DFT results

When In2Se (C2/m) (at 4 GPa) is calculated with HSE06, the near-Fermi-level density of states (DOS, window half-width ≈ 0.2 eV) is 0.148 states/eV per atom. We ran TM on Hg2ZnSb2 (P3m1) ((0001) in-plane biaxial strain of -1%) and found that its near-Fermi-level density of states (DOS, window half-width ≈ 0.2 eV) is 0.388 states/eV per atom, its E_strain is 2.281 meV per atom and its avg. in-plane stress (+ = tension) is -0.616 GPa. We ran LDA on MgYIr4 (F-43m) and found that its near-Fermi-level density of states (DOS, window half-width ≈ 0.2 eV) is 0.892 states/eV per atom, its Hill-averaged shear modulus G_H is 82.69 GPa, its VRH-averaged elastic modulus E is 222.4 GPa, its elastic tensor component C11 is 308.4 GPa, its elastic tensor component C12 is 203.5 GPa and its elastic tensor component C44 is 112.2 GPa. When Au2WSe (R-3m) is calculated with PBEsol, the near-Fermi-level density of states (DOS, window half-width ≈ 0.2 eV) is 1.279 states/eV per atom, the average Fermi velocity is 2.524 10⁵ m/s, the Hill-averaged shear modulus G_H is 25.36 GPa, the VRH-averaged elastic modulus E is 71.63 GPa, the elastic tensor component C11 is 177.3 GPa and the elastic tensor component C12 is 95.91 GPa.